Calculated properties

Within r²SCAN, a V(Al)^{0} center in gahnite (zinc aluminate) (Al-rich growth conditions) is found to have a formation energy of 12.81 eV.